Simulation summary

Formula	Space group	Case	Method	Remark	Isotropic hyperfine constant a_iso of ¹³⁹La [MHz]	Axial component T of the ¹³⁹La A-tensor (A∥ = a_iso + 2T) [MHz]
hexagonal La2O3	P-3m1	Si on La's site next to a vacancy of O, charge +2, spin 1/2, on the O site with 6 La at a mean 2.73 Å, about Cs symmetry, nucleus: La with 6 O at 2.33 to 2.66 Å, 3.85 Å from the atom with the most spin, mean of 2 alike	hybrid DFT (HSE06)	the isotropic part lacks core polarization	186	25.0